formula, symmetry, case, method, remark, result
marcasite iron ditelluride(001), Pnnm, film thickness 9.7 Å, GGA-PBE, doubtful, mean NN distance 2.469 angstrom; distance between the top and bottom atomic planes of the slab 7.878 angstrom; minimum atomic pair distance r_min 2.404 angstrom
trigonal ZrTaCN, P3m1, "neutral carbon-on-nitrogen antisite (CN), 36-atom supercell", GGA-PBE, -, mean density of states in a window of roughly ±0.4 eV centred on E_F 0.229 states/eV per atom
Ge3Si3N8, R3, "neutral N vacancy (next to 2 Ge and 1 Si), 28-atom cell", GGA-PBE, "doubtful: the moment doesn't fit the electron count, so bands are partly filled on this k-mesh", computed max. energy gap near E_F 0.913 eV; computed E_LUMO − E_HOMO 0.000 eV
MnZnAl4Te8, P1, -, r²SCAN, -, largest local spin magnetic moment μ_spin 4.291 μ_B
2H-WSSe, P63mc, "sheet, 2 layers", DFT-LDA, doubtful, E_vac − E_CBM 3.65 eV
tetragonal Ba2WTeO8, I-4, -, TPSS, doubtful: it includes the strain energy of another functional's geometry, E_f -2.16 eV atom⁻¹
trigonal Al5GaN6 (aluminum gallium nitride), P31m, -, SevenNet-l3i5+D3(BJ) (machine-learned potential), -, B_0 200 GPa
LiNbO3-type zinc metastannate, R3c, "substitutional gold on the zinc site (AuZn), 1 of 8 replaced", GGA-PBEsol, -, total magnetic moment per cell 1.074 μ_B; largest local spin magnetic moment μ_spin 0.505 μ_B
monoclinic ordered InP0.6Sb0.4, Cm, "neutral phosphorus vacancy (VP) (site 3 of 3), 30-atom supercell", r²SCAN, -, average outward movement of the atoms coordinating the defect site -0.153 angstrom; maximum host-atom displacement 0.650 angstrom
rhombohedral ordered PbS0.4Se0.4Te0.2(11-20), R-3m, film thickness 8.6 Å, HSE03, -, E_vac − E_CBM 3.44 eV
Al4AsSb3, Cm, "(010) surface, 10.7 Å film", GGA-PBEsol, -, ionization potential 4.96 eV
trigonal ordered In0.25Ga0.75Se0.75S0.25, P3m1, -, revPBE+D3(BJ), -, computed max. energy gap near E_F 0.838 eV; computed E_LUMO − E_HOMO 0.838 eV